DFT results

formula  case  theory  remark  computed mean energy of the majority-spin Tl p level in the gap (above the valence band edge) [eV]  computed bottom of the majority-spin Tl p level in the gap (above the valence band edge) [eV]  computed top of the majority-spin Tl p level in the gap (above the valence band edge) [eV]  filling of the majority-spin Tl p level in the gap [%]  share on Tl of the majority-spin Tl p level in the gap [%]
4H-SiC:Tl (P63mc, [Tl] = 1.3×10²¹ cm⁻³, 2.78% of C sites)  periodic array of neutral dopants, site beside 4 Si (hexagonal), at the undoped r2SCAN lattice, site symmetry 3m, no spin-orbit coupling  LAK on r2SCAN geometries  not checked against measurements; another form is close in energy, and other methods may prefer it  1.55  1.03  2.20  99  32